Calculated properties

Task: estimate the rev-vdW-DF2 result for an ordered monolayer of the amine C4H11N (R-NH2 → RNH2*, R = butyl) on bare (111)-oriented gold surface (3.92 molecules per nm², 2 per cell) (remark: without the herringbone reconstruction; not every molecule is bonded to the surface).
Answer: number of gauche defects in the chains 0 per cell, avg. no. of bonds to substrate 0.5 per molecule and N_ads–Au_surf bond distance 2.34 Å

Q: What does rev-vdW-DF2 give for an ordered monolayer of the phosphonic acid C6H6F9O3P (R-PO(OH)2 → RPO3H* + H*, R = 1H,1H,2H,2H-perfluorohexyl, H* on a surface anion) on clean wz-ZnO(10-10) surface (1.99 molecules per nm², 1 per cell)?
A: The number of gauche defects in the chains is 0 per cell, the avg. no. of bonds to substrate is 2 per molecule and the mean bond length between adsorbate O and surface Zn is 1.96 Å.

Q: What does rev-vdW-DF2 give for an ordered monolayer of the alkene C10H20 (Ge-H* + R-CH=CH2 → Ge-CH2CH2R*, R = octyl) on H–Ge(111) (one H on each surface Ge) (3.61 molecules per nm², 1 per cell)?
A: The number of gauche defects in the chains is 0 per cell, the avg. no. of bonds to substrate is 1 per molecule and the C_ads–Ge_surf bond distance is 2.01 Å.

Task: estimate the rev-vdW-DF2 result for an ordered monolayer of the carboxylic acid C11H5F17O2 (R-COOH → RCOO* + ½ H2, R = 1H,1H,2H,2H-perfluorodecyl) on bare (111)-oriented nickel surface (3.21 molecules per nm², 1 per cell).
Answer: number of gauche defects in the chains 0 per cell, avg. no. of bonds to substrate 2 per molecule and mean bond length between adsorbate O and surface Ni 1.94 Å

Task: estimate the rev-vdW-DF2 result for an ordered monolayer of the phosphonic acid C4H11O3P (R-PO(OH)2 → RPO3H* + ½ H2, R = butyl) on pristine (110) face of NiAl (3.46 molecules per nm², 2 per cell).
Answer: number of gauche defects in the chains 0 per cell, avg. no. of bonds to substrate 2 per molecule and mean bond length between adsorbate O and surface Al 1.90 Å

Q: What does rev-vdW-DF2 give for an ordered monolayer of the carboxylic acid C9H18O2 (R-COOH → RCOO* + ½ H2, R = octyl) on bare Cu(110) (3.72 molecules per nm², 1 per cell)?
A: The number of gauche defects in the chains is 0 per cell, the avg. no. of bonds to substrate is 2 per molecule and the mean bond length between adsorbate O and surface Cu is 1.94 Å.

Task: estimate the rev-vdW-DF2 result for an ordered monolayer of the phosphonic acid C18H39O3P (R-PO(OH)2 → RPO3H* + ½ H2, R = octadecyl) on bare (0001)-oriented ruthenium surface (3.97 molecules per nm², 1 per cell).
Answer: number of gauche defects in the chains 0 per cell, avg. no. of bonds to substrate 3 per molecule and mean bond length between adsorbate O and surface Ru 2.25 Å

Q: What does rev-vdW-DF2 give for an ordered monolayer of the thiol C11H25NS (R-SH → RS* + H*, R = 11-aminoundecyl, H* on a surface anion) on uncoated rutile-phase TiO2(110) (3.49 molecules per nm², 2 per cell) (remark: sensitive to the slab's thickness; protons moved, so the layer isn't quite the equation's product)?
A: The number of gauche defects in the chains is 0 per cell, the avg. no. of bonds to substrate is 1 per molecule and the mean bond length between adsorbate S and surface Ti is 2.58 Å.

Q: What does rev-vdW-DF2 give for an ordered monolayer of the phosphonic acid C8H19O3P (R-PO(OH)2 → RPO3H* + H*, R = octyl, H* on a surface anion) on uncoated rutile-phase SnO2(110) (2.33 molecules per nm², 1 per cell) (remark: sensitive to the slab's thickness; protons moved, so the layer isn't quite the equation's product)?
A: The number of gauche defects in the chains is 0 per cell, the avg. no. of bonds to substrate is 2 per molecule and the mean bond length between adsorbate O and surface Sn is 2.06 Å.

Task: estimate the rev-vdW-DF2 result for an ordered monolayer of the thiol C11H24OS (R-SH → RS* + ½ H2, R = 11-hydroxyundecyl) on pristine (110) face of RuAl (3.19 molecules per nm², 2 per cell) (remark: r2SCAN+rVV10's magnetism here may be an artefact).
Answer: number of gauche defects in the chains 0 per cell, avg. no. of bonds to substrate 2.5 per molecule, mean bond length between adsorbate S and surface Ru 2.34 Å and S_ads–Al_surf bond distance 2.71 Å

Q: What does rev-vdW-DF2 give for an ordered monolayer of the phosphonic acid C11H26NO3P (R-PO(OH)2 → RPO3H* + H*, R = 11-aminoundecyl, H* on a surface anion) on pristine (10-10) face of AlN (2.59 molecules per nm², 2 per cell) (remark: protons moved, so the layer isn't quite the equation's product)?
A: The number of gauche defects in the chains is 0 per cell, the avg. no. of bonds to substrate is 2 per molecule and the mean bond length between adsorbate O and surface Al is 1.76 Å.

Task: estimate the rev-vdW-DF2 result for an ordered monolayer of the carboxylic acid C13H26O2 (R-COOH → RCOO* + ½ H2, R = dodecyl) on bare Ir(111) (5.24 molecules per nm², 1 per cell).
Answer: number of gauche defects in the chains 0 per cell, avg. no. of bonds to substrate 2 per molecule and mean bond length between adsorbate O and surface Ir 2.12 Å